First-principles data

a-InGaZnO (In:Ga:Zn = 1:2:1), Ga atom (neighbours O at 1.84, 1.85, 1.87 and 1.90 Å; nearest metal Ga at 2.80 Å; 1.93 Å from the defect) at an O vacancy (charge +2; the missing O was bonded to 2 Ga and 1 Zn; nearest metals Ga at 1.9 Å, Zn at 2.3 Å, Ga at 2.6 Å, Zn at 3.2 Å and Zn at 3.2 Å) by DFT-r2SCAN (remark: not checked against measurements; a learned potential made the glass; without the cell's charged background, about 0.2 eV higher per unit of positive charge; with the core hole its sign may differ) -> initial-state gallium 1s core-electron binding energy minus its mean value in the film without defects 0.85 eV, change in the atom's initial-state Ga 1s binding energy on introducing the defect 0.91 eV
amorphous Ga-Zn mixed oxide with a molar Ga-to-Zn ratio of 1:2, Ga atom (bonded to 4 O; 3.48 Å from the defect) at interstitial H (charge +1; as a hydroxyl; nearest metals Ga at 2.5 Å, Zn at 2.6 Å, Zn at 2.7 Å, Ga at 2.8 Å and Zn at 3.0 Å) by DFT-r2SCAN (remark: not checked against measurements; a learned potential made the glass; includes a lasting rearrangement of the glass; without the cell's charged background, about 0.2 eV higher per unit of positive charge; with the core hole its sign may differ) -> initial-state gallium 1s core-electron binding energy minus its mean value in the film without defects -0.17 eV, change in the atom's initial-state Ga 1s binding energy on introducing the defect 0.06 eV